DFT results

Within optB88-vdW, WCd6 in Fm-3m is found to have a D(E) averaged from about 0.2 eV below to about 0.2 eV above EF of 0.621 states/eV per atom, a G_Hill of 39.95 GPa, a polycrystalline Young's modulus (Hill) of 103.8 GPa, a C11 of 120.2 GPa, a C12 of 69.34 GPa and a C44 of 54.07 GPa.
Within r2SCAN, tetragonal HgSe₂Sn in No. 123 is found to have a mass per unit volume of 7.854 g/cm³, an avg. NN distance rNN of 2.929 Å, an a-axis length of 4.151 Å, a c of 5.857 Å and a mean distance between the mercury site and the 6 closest atoms of 2.933 Å.
monoclinic Ag₂O₄SiZn in No. 12 was studied in MACE-MPA-0 (machine-learned potential), where its enthalpy of formation equals -1.5 eV/atom.
cubic Li₂O₈Ti₃Zn in No. 198 was studied in r²SCAN50, where its computed band gap equals 8.4 eV.
rhombohedral BiKO₆Sn₂ in No. 146 (lattice fixed to that of KBiTi₂O₆) was studied in HSE06+BSE, where its R at 589 nm equals 14.81 % and its refractive index at 589 nm equals 2.252.
Ta4V3W in P4/mmm was studied in PET-OMAD-S (machine-learned potential) (remark: without LO-TO splitting), where its highest phonon wavenumber at q = 0 (without LO–TO splitting) equals 238 1/cm.
Within PBEsol, cubic CoLiSiZr in No. 215 is found to have a V/N of 13 Å³ per atom.
Within HSE06, orthorhombic AgMgS₄Zn₂ in No. 40 is found to have an enthalpy of formation of -0.8 eV/atom.
Within r2SCAN, 2H-CuO₂Y in No. 194 is found to have a median optical transition energy E_med of 6.785 eV.
Pb2Cd2SSe3 in Cm (at 4.5 GPa) was studied in WC, where its computed band gap equals 0.4 eV.
Within PBEsol, rhombohedral C₅HfNb₂Si₂ in No. 160 (biaxial ε∥ = -3%, (0001) plane) is found to have a D(E) averaged from about 0.2 eV below to about 0.2 eV above EF of 0.410 states/eV per atom, a strain energy Es of 28.02 meV atom⁻¹ and a mean biaxial stress (tension positive) of -12.04 GPa.
trigonal ordered SnZrS₃.₅Se₀.₅ in No. 156 was studied in PET-OMat-S+D3(BJ) (machine-learned potential), where its V/N equals 23 Å³ per atom.
tetragonal SbTeU in No. 139 was studied in HSE06 (remark: doubtful: it includes the strain energy of another functional's geometry), where its enthalpy of formation equals -1.1 eV/atom.
Within r2SCAN, orthorhombic FeGe₂Lu in No. 63 (biaxial ε∥ = -4.5%, (001) plane) is found to have an a-axis length of 3.868 Å, a cell length b of 16.04 Å, a c of 4.305 Å, a mass per unit volume of 9.350 g/cm³, an avg. NN distance rNN of 2.413 Å and a shortest Lu nearest-neighbour distance of 2.923 Å.
rhombohedral AgCl₆LiPb₂ in No. 146 was studied in PBEsol, where its V/N equals 26 Å³ per atom.
Within r2SCAN, tetragonal Ge₃HfLa₂Rh₄ in No. 115 is found to have a D(E) averaged from about 0.2 eV below to about 0.2 eV above EF of 0.484 states/eV per atom.
tetragonal Al₄Ca₅Sn in No. 123 was studied in r²SCAN+SOC (remark: doubtful: it includes the strain energy of another functional's geometry), where its enthalpy of formation equals -0.3 eV/atom.
orthorhombic Co₂Ge₃La₂PbSi₂ in No. 46 was studied in LDA, where its D(E) averaged from about 0.4 eV below to about 0.4 eV above EF equals 0.387 states/eV per atom.
SeTe in C2/m (+2% biaxial strain in the (001) plane) was studied in MN12-SX, where its computed band gap equals 0.0 eV. In the lab, unstrained Se0.5Te0.5 (alloy, P3121) shows an optical gap of 0.75 eV (approximate, nominal composition, optical absorption).
Within r2SCAN, rhombohedral CN₄Ta₅ in No. 166 (remark: doubtful: two programs disagree under PBEsol) is found to have a c of 38.23 Å.
monoclinic Mg₆SeTe₅ in No. 12 was studied in r²SCAN-L (remark: doubtful), where its hole effective mass (harmonic mean over directions) equals 0.619 mₑ.
Within r2SCAN, InGa3As3Sb in P3m1 is found to have a G_Hill of 35.04 GPa, a polycrystalline Young's modulus (Hill) of 88.21 GPa, a C11 of 109.4 GPa, a C12 of 41.27 GPa, a C13 of 27.72 GPa and a C33 of 136.8 GPa.
Within PBEsol, orthorhombic AlMnPt₂ in No. 65 (biaxial ε∥ = +3%, (010) plane) (remark: not the ground state) is found to have an a-axis length of 5.789 Å, a cell length b of 6.847 Å, a c of 2.928 Å, a mass per unit volume of 13.51 g/cm³, an avg. NN distance rNN of 2.677 Å and a shortest Pt nearest-neighbour distance of 2.677 Å.
B2 NiTi in No. 221 was studied in PBEsol, where its a-axis length equals 2.970 Å, its mass per unit volume equals 6.757 g/cm³ and its avg. NN distance rNN equals 2.572 Å. When it is measured, a = 3.019 Å (CsCl type) and the density is 6.45 g/cm³ (austenite, typical value for wire).